compound  space group  method  total magnetic moment per atom [μB/atom]
Ti3V3Ge2B  P-62m  r²SCAN  0.00
Sr3AlO4F  I4/mcm  r²SCAN  0.00
Ta2Nb2BeB3  Pmm2  r²SCAN  0.00
potassium tetrabromopalladate(II) (K2PdBr4)  P4/mmm  optB86b-vdW  0.00
CuAgZn2  Fm-3m  r²SCAN  0.00
Ta7CoGe2  Cmc2_1  GGA-PBE  0.00
LiCa10La  P4/mmm  r²SCAN  0.12
SCl3F3  I-4  r2SCAN+D4  0.00
CsTlIn2Te4  I422  HSEsol  0.00
MnSbO2F4  P1  r2SCAN+U  0.00
LiBeP  P4/nmm  GGA-PBE  0.00
KNaMn2O4  Pmn21  r2SCAN+U+rVV10  0.00
Ca2YH7  P-3m1  r2SCANh  0.00
MgCr2Se4  Fd-3m  r²SCAN  0.86
MnFeSiO4  Ima2  r2SCAN+U  0.00
Mg2Ni3P  R-3m  GGA-PBE  0.00
CsW3O9  P6/mmm  r²SCAN  0.00
MgCoO3  P-1  r2SCAN+U  0.00
V2InN  P63/mmc  r²SCAN  0.00
CsKIBr  Pmmn  GGA-PBE  0.00
CaAg3Ga2  Imma  r²SCAN  0.00
Sc3CuAu2In3  P-62m  r²SCAN  0.00
orthorhombic perovskite barium titanate  -  r2SCANh  0.00
BeAlON  Pca2_1  r²SCAN  0.00